Computed values

## Cu2In2Se5Zn (Cm)
DFT (r2SCAN) results
theoretical density: 5.601 g cm⁻³
average distance from each atom to its closest neighbor: 2.454 Å
cell length a: 21.27 Å
b: 4.104 Å
cell parameter along the c axis: 5.763 Å
conventional-cell β: 105.7 degrees

## Ti6MoWCo4 (I4/mmm)
DFT (r2SCAN) results
lowest zone-center optical phonon frequency (negative if imaginary): 97.89 1/cm

## Nb (Fddd), +1.5% biaxial strain in the (010) plane, other dimensions held
EAM (force field) results
remark: without LO-TO splitting
highest optical phonon frequency at Γ: 174 1/cm

## AlInSi2S6 (Cm)
HSE06+D3(BJ) results
compression modulus: 39 GPa

## VFeSb (P63/mmc), +1.5% uniaxial strain along [1-100]
optB86b-vdW results
DOS within ~0.2 eV of EF: 1.425 states/eV per atom

## Hf2V3Cr (R-3m)
DFT (r2SCAN) results
theoretical density: 9.871 g cm⁻³
average distance from each atom to its closest neighbor: 2.608 Å
cell length a: 5.281 Å
cell parameter along the c axis: 11.74 Å
⟨d⟩ from the Hf site to its 16 NNs: 3.036 Å

## O4Sr3Zn (Cmmm)
DFT-LDA results
effective mass of electrons: 0.30 m_0

## CaH2Pt (R-3m)
DFT (PBEsol) results
lowest zone-center optical phonon frequency (negative if imaginary): 125.3 1/cm